DFT results

Within CCSD(T)//PBE0-D3(BJ), the gas-phase reaction Ca(OiPr)2 → Ca(OH)(OiPr) + propene (remark: not checked against measurements) is found to have a ΔH‡ (298 K), one step of 269.3 kJ/mol.
Within LAK, O_C in a stack of (001)-oriented m-HfO2 between (001)-oriented TaC electrodes (6-fold Ta-coordinated site in the electrode, 4.4 Å from interface 1, 7.5×10¹³ cm⁻²) (remark: one site in one model; not checked against measurements) is found to have a formation energy at the electrode's Fermi level (against O2 molecules and graphite) of -2.53 eV.
Co(acac)3 on clean Cu(111) (molecular adsorption, coverage 0.67 nm⁻²) was studied in rev-vdW-DF2 (remark: the same calculation in r2SCAN+rVV10 missed its lab check; partly dissociated, with a bond stretched by over 18%), where its adsorption energy, negative when adsorption is favourable equals -1.13 eV.
A Sn substitutional on In in bixbyite In2O3 (In site with S6 symmetry, charge state +1, free-carrier scattering neglected, defect concentration 1 × 10²⁰ cm⁻³) was studied in PBEsol (partly with r2SCAN force constants) + T-matrix and Boltzmann transport (remark: the same calculation in r2SCAN missed its lab check on dopants that give free carriers; the defect's scattering is probably a little low), where its lattice thermal conductivity suppression (1 − κ_L/κ_L,0) at 300 K equals 1.4 % and its additional thermal resistivity at 300 K equals 1.1 m K/kW.